TASK gives a V_O–2H complex near the o-Hf0.5Zr0.5O2(100)/a-Al2O3 interface (in the amorphous Al2O3, 0.0 Å away from interface 1) (remark: one site in one model; one charge is only metastable; the glass itself may hold the carrier; the passivant doesn't stay bonded at the defect; its depth differs with its charge; the same calculation in HSE06 missed its lab check) a position of the +3/+2 level above the valence-band top of orthorhombic Hf0.5Zr0.5O2 of 0.19 eV.
HSE06 ΔSCF on r²SCAN+rVV10 geometries gives a C atom (in C2H5O; bonded to 3 H and C) of the adsorbed product of the step OH* + EtOH → OEt* + H2O on hydroxylated anatase TiO2 (001) facet with 4.7 singly coordinated OH groups per nm² (surface coverage 0.78 nm⁻²) (remark: the real surface's full reconstruction is left out; the product may have lower forms) a C 1s BE (vs. E_vac of the adsorbate-free surface, one-point calibration to experiment) of 290.10 eV.
r2SCAN predicts that He migration by the interstitial mechanism in VSi2 (P6222) (at the highest saddle for diffusion in three dimensions, He next to 1 V and 2 Si) has a QTAIM atomic charge q(He) of -0.20 e and a V_Bader(He) of 3.7 Å³.
r2SCAN gives substitutional Au on the Ru site (AuRu) in RuTi (Pm-3m, cubic) a QTAIM atomic charge q(Au) of -1.56 e, a μ(Au) of 0 μ_B, a trace of the relaxation volume tensor of 3.9 Å³, a shortest gold-titanium distance of 2.72 Å and a shortest gold-ruthenium distance of 3.06 Å.
HSE06 on r²SCAN geometries predicts that the P-4m2 phase of GaAlAs2 with cadmium substituted for 6.25% of its aluminum atoms (6.8×10²⁰ dopants per cm³) (chemically ordered alloy, periodic neutral impurities, r2SCAN lattice of the undoped host, spin-orbit coupling neglected) (remark: this method missed its lab check) has an optical band gap widening of 0.129 eV, a hole optical effective mass of 0.489 m_0 and an unscreened free-carrier plasma energy of 1.39 eV.
optB86b-vdW predicts that a bilayer of α-In2Se3-type In2Te3 (fourfold side down) on α-In2Se3-type In2Te3 (fourfold side up) in AcBbA BaAcB stacking (stacking listed bottom to top, anions in uppercase) (remark: not checked against measurements; sensitive to the choice of valence shells) has a distance from the top atomic plane of the lower layer to the bottom atomic plane of the upper layer of 3.289 Å.
binary-encounter-Bethe (BEB) theory on G0W0 levels//ωB97X-D3(BJ) predicts that gaseous V(NEtMe)3 (name: tris(ethylmethylamido)vanadium) (remark: not checked against measurements) has a total ionization cross section at an incident electron energy of 8 eV of 0.222 Å², a total ionization cross section at an incident electron energy of 10 eV of 1.47 Å², a total ionization cross section at an incident electron energy of 12 eV of 2.97 Å², a total ionization cross section at an incident electron energy of 15 eV of 7.02 Å², a total ionization cross section at an incident electron energy of 20 eV of 15.8 Å² and a total ionization cross section at an incident electron energy of 30 eV of 28.4 Å².
r²SCAN ΔSCF on r²SCAN+rVV10 geometries predicts that a surface O atom (bonded to Zn, and to W of the adsorbate; 0.2 Å above the adsorbate-free surface's top heavy atom) beside the adsorbed product of the step O-H* + WF6 → O-WF5* + HF on hydroxylated wurtzite ZnO(10-10), with 3.0 terminal OH, 3.0 bridging OH and 3.0 H2O per nm² (coverage 0.75 per nm²) (remark: its lab check passed, but had no case like this; the product may have lower forms) has an initial-state component of the O 1s binding energy shift with respect to the substrate line of 1.15 eV.
r2SCAN predicts that the (110) surface of TaN (Fm-3m) (15.5 Å slab, relaxed in the 1×1 cell, a cut that shares one atomic plane's atoms between the two sides, with N outermost on one side and Ta on the other, on the side cut with Ta outermost, for the outermost N atom) (remark: in r2SCAN the structure is unstable, or nearly so, even before it's strained; may depend on the slab's thickness; r2SCAN probably overstates the clean faces' magnetism; the clean faces are a reconstruction, which may need heat to form; the slab may have begun to change phase, so it may depend on the thickness; the slab has begun to turn into another phase) has an outward displacement from the ideal bulk position of 1.37 Å, a displacement parallel to the surface from the ideal bulk site of 2.55 Å, a partial charge from Bader analysis of -1.64 e and a shortest nitrogen-tantalum distance of 2.076 Å.
RPBE + transition-state theory with a kT/h prefactor gives a Si dangling bond (backed by two Si and one Ge) near the interface of HfO2/SiO2 on Si0.75Ge0.25(001) strained to Si (0.4 Å into the Si0.75Ge0.25 from interface 1, the upper (001) face of Si0.75Ge0.25 against SiO2, total charge 0, reaction: Si-H + HF → Si-F + H2) (remark: one path at one site in one model; not checked against measurements) a log10(k_forward [s⁻¹]), ZPE included, at 125 °C of -13.3, a log10(k_forward [s⁻¹]), ZPE included, at 400 °C of -2.4, a decadic logarithm of the ZPVE-corrected rate constant of the reverse reaction in s⁻¹ at 125 °C of -17.4 and a decadic logarithm of the ZPVE-corrected rate constant of the reverse reaction in s⁻¹ at 400 °C of -4.8.
ωB97M-V/C-PCM//B3LYP-D4 gives the Ge-O hydrolysis step in acidic wet etching of SiGe (modeled by the GeH(SiH3)2-OH cluster) with aqueous H3O⁺ (microsolvated by 3 extra waters, 1 mol/L etchant, associative route) (remark: this method missed its lab check) an activation free energy at 25 °C (largest rise from the reactants or any earlier minimum) of 20.3 kJ/mol and a lg(k/s⁻¹) per bond from Eyring theory at 25 °C and c(etchant) = 1 mol/L of 9.2.
RPBE + dilute-defect thermodynamics gives Al6Re (Cmcm, orthorhombic) (Re-rich by 0.2 at.%) (remark: the same calculation in r2SCAN missed its lab check on diffusion in compounds; a lower path may exist; may depend on the cell's size) a Q_eff for c-axis diffusion via divacancies at 300 °C, E_f + Em of 5.71 eV.
r²SCAN+rVV10 predicts that α-In2Se3-type monolayer Ga2Se2Te (Se-Ga-Se-Ga-Te, bottom to top) (polar form with its fourfold metal at the bottom, uniform polarization reversal at fixed lattice, starting from fourfold metal below and sixfold above, s = path length over all atoms) (remark: not checked against measurements) has a height of the middle anion above the metals' mean at s = 0.39 Å of 0.37 Å, a height of the middle anion above the metals' mean at s = 0.73 Å of 0.33 Å, a height of the middle anion above the metals' mean at s = 1.08 Å of 0.27 Å, a height of the middle anion above the metals' mean at s = 1.44 Å of 0.19 Å, a height of the middle anion above the metals' mean at s = 1.8 Å of 0.11 Å and a height of the middle anion above the metals' mean at s = 2.21 Å of 0.04 Å.
ωB97X-D3(BJ) predicts that gaseous IrH(SiHCl2)(C2H4)(acac) (acac: acetylacetonate) has a permanent dipole moment of 5.77 D.
PBE0-D3(BJ)/SMD//B3LYP-D4 predicts that the aqueous reaction of H3PO4 with the Ga-silicate model cluster [Ga(OH)3-OSi(OH)3]⁻ to break the Ga-O bond (1 M etchant, 3 more waters treated explicitly, bond from the metal to the incoming group forms first) (remark: this method missed its lab check; includes the metal's uptake of water; the metal may hold too few waters; forms with a further bridge, which can be much lower, were left out) has a Gibbs free energy at 25 °C of intermediate Int1 (after the metal binds a new ligand other than water, before bond cleavage) referenced to the infinitely separated reactants of -52.9 kJ/mol and a Gibbs free energy change from the separated reactants to the product complex at 25 °C of -32.8 kJ/mol.
LAK ΔSCF on r²SCAN geometries predicts that the O atom (of those within 4 Å) whose 1s level changes most at an O vacancy holding one H (charge -1; with two electrons trapped on metals) in amorphous In-Ga oxide (In:Ga = 1:2) (remark: not checked against measurements; a learned potential made the glass; some sites may ionize in a larger cell; some sites aren't minima in HSE06; some sites include a lasting rearrangement of the glass; most sites are probably less stable than at charge +1) has an O 1s binding energy shift scatter (1σ, 25 sites) of 0.58 eV.
r²SCAN+rVV10 predicts that layered hexagonal (held flat) Al0.75Sc0.25N with Hf on 2.08% of the cation sites and C on 2.08% of the anion sites (stress-free, one quasi-random Al35Sc12HfCN47 cell) has a mean qB(Al) of 2.51 e, a mean qB(Sc) of 1.88 e, a mean qB(Hf) of 2.29 e, a mean qB(N) of -2.34 e and a mean qB(C) of -2.91 e.
RPBE gives O on S's site next to Ti on Mo's site in 2H-MoS2 (P63/mmc) (2H polytype, at the measured lattice, charge 0, Cs symmetry, local vibrational mode: the 2nd highest of 4) (remark: may lie within the host's longitudinal optical band) a harmonic wavenumber of 475 cm^-1.
rev-vdW-DF2 gives the band of the free O-H stretch of hydrogen-bonded OH2 bonded to Mg (one mode per cell) at the reacting site before the step Mg-O-H* + HfCl4 → Mg-O-HfCl3* + HCl (earlier: MgCp2 binds at O-H and loses Cp as CpH, then H2O replaces the grafted group's Cp with OH, releasing CpH) on α-cristobalite SiO2(101) surface with 4.9 single silanol groups per nm² (cell covering 1.6 square nanometres) (remark: not checked against measurements; other bonds also changed, which the equation doesn't show) an infrared intensity per cell for polarization perpendicular to the surface of 34 km/mol.
HSE06 ΔSCF on r²SCAN+rVV10 geometries gives a Si atom (bonded to 2 H and 2 N, and to O of the surface) of intact adsorbed SiH2(NHtBu)2 on amorphous InGaZnO4 with 6.9 OH per nm² (coverage 0.43 per nm²) (remark: not checked against measurements; one small patch, and a learned potential made the glass; the surface is metastable, as it has a lower form; a bond of the surface opens) a core-level Si 2p3/2 binding-energy shift (relative to Si bonded to 2 H and 2 N in gaseous SiH2(NHtBu)2) of -0.76 eV.
r²SCAN+rVV10 gives the reaction Hf-O + H2 → Hf-H + H-O of one molecule with one Hf-O bond in amorphous Hf2Si2O5N2 network (at one 2.17 Å bond picked as typical, with the attacked Hf bonded to 6 O and 1 N, and the leaving O to 1 Si and 2 Hf at angles of 98° and 121° to the bond, with the molecule beside it, before it reacts) (remark: a learned potential made the glass) a net Bader charge of the hafnium atom under attack of 2.57 e, a net Bader charge on the departing O of -1.52 e, a net Bader charge on the reacting molecule's attacking H of 0.12 e and a partial charge (Bader) on the transferred H of -0.13 e.
rev-vdW-DF2 predicts that chd (1,3-cyclohexadiene) adsorbed on Rh(100) (1.82 nm² cell, chd: 1,3-cyclohexadiene) (remark: a forced packing, past saturation) has a work function at an adsorbate density of 3.3 nm⁻² of 3.71 eV and a mean Bader partial charge summed over each adsorbate, at 3.3 adsorbates per square nanometer of -0.25 e.
PBE0-D3(BJ)/SMD//B3LYP-D4 predicts that H2O2 + Y(OH)2(OHf(OH)3)(H2O) = Hf(OH)3(OOH) + Y(OH)3(H2O) (aqueous, left to right) (1 M in pure H2O, no dissociation, no explicit solvent waters) (remark: checked against only a few measurements) has a G(products) − G(reactants) at 25 °C of 16.3 kJ/mol.
LAK with a full core hole on r²SCAN geometries gives an O atom (neighbours Ga at 1.89 Å (which has 4 O), Ga at 1.96 Å (4 O), Ga at 1.98 Å (4 O), Zn at 2.19 Å (4 O); 3.83 Å from the defect) at an O vacancy (charge +2; the missing O was bonded to 3 Ga; nearest metals Ga at 2.4 Å, Ga at 2.8 Å, Ga at 2.9 Å, Ga at 3.2 Å and Ga at 3.3 Å) in amorphous 1:4:1 indium-gallium-zinc oxide (smeared by 1 eV, energy axis anchored to the peak position measured for ZnO) (remark: not checked against measurements; a learned potential made the glass; includes a lasting rearrangement of the glass) an O K-edge XAS peak cross-section (1st of 2 peaks) of 1.49 Mb and an O K-edge XAS peak cross-section (peak 2 of 2) of 0.89 Mb.
DD-RSH-CAM predicts that interstitial Ta (Ta(i)) in luzonite-type Ga0.75Al0.25As (atomically ordered alloy) (remark: a lower state may be missing; this method missed its lab check) has a maximum stable charge state, q_max of 2 e and a lowest stable charge state of -1 e.
PBEsol gives one adsorbed titanium atom at a step with a triangular microfacet (B type) on the (0001) surface of ruthenium a dNN(Ru) at the step foot of 2.39 Å, an atoms-in-molecules (Bader) charge at the step foot of 1.10 e and a Hirshfeld spin moment, absolute value, at the step's foot of 0.00 μ_B.
r2SCAN gives RuSi (Pm-3m, cubic) (stretched along [210], otherwise unconstrained) (remark: this method missed its lab check; in r2SCAN an instability sets in before the peak) an ideal tensile strength (first maximum of the true stress) of 29.5 GPa and an ideal strength to Young's modulus ratio of 0.100.
TASK predicts that the oxygen vacancy with 2 adjacent Hf replaced by 2 Al near the interface between amorphous HfO2 and amorphous SiO2 (in the amorphous HfO2, 1.2 Å away from interface 1) (remark: one site in one model; one charge is only metastable; the glass itself may hold the carrier; a nearby site is lower; a lower state of another sort isn't counted; includes a wider rearrangement of the stack; involves a charge at which the stack's own anions bond to each other; the same calculation in HSE06 missed its lab check) has a thermodynamic charge-state transition energy (+2/0) measured from the valence band top of amorphous HfO2 of -0.52 eV.
RPBE//r²SCAN+rVV10 predicts that the reaction Ga(CH3)2* + H* → GaCH3* + CH4(g) (elimination from an adsorbed fragment; the group's CH3 leaves with the other site's H) at two bonded surface atoms (Ge-Ga(CH3)2 and Ge-H) on otherwise passivated Si(110):H surface (calculated in a cell of 1.25 square nanometers) (remark: not checked against measurements) has a reaction barrier of 1.75 eV and a back-reaction barrier from the surface-bound products of 1.43 eV.
LAK on r²SCAN geometries predicts that an O atom (bonded to 2 In and 2 Zn; 3.04 Å from the defect) at an O vacancy holding one H (charge -1; as H on metal; the missing O was bonded to 1 In, 1 Ga and 2 Zn; nearest metals Ga at 2.0 Å, Zn at 2.1 Å, Zn at 2.1 Å, In at 2.5 Å and Ga at 3.3 Å) in amorphous 3:1:2 indium-gallium-zinc oxide (remark: such values missed their lab check; a learned potential made the glass; it may ionize in a larger cell; metals trap two of the electrons, and in HSE06 such forms are almost never as stable as charge +1) has a ¹⁷O quadrupole coupling constant (C_Q) of -1.58 MHz.
RPBE on rescaled rev-vdW-DF2 geometries gives Ge in place of one Ti atom 5.1 Å below the Si/Ti-terminated TiSi(210) surface (axes b < c < a) (remark: the same calculation in rev-vdW-DF2 missed its lab check on pure metals) a substitution energy of Ge for Ti relative to bulk Ge and bulk Ti of 3.99 eV.
r2SCAN gives a defect pair of substitutional Hf on the Zr site and substitutional Ge on the Zr site (HfZr–GeZr) in monoclinic ZrO2 (net charge -2 e) a net atomic charge from Bader analysis for one Zr atom 4.4 Å from the center of the defect of 2.66 e and a net atomic charge from Bader analysis for one O atom 5.9 Å from the center of the defect of -1.30 e.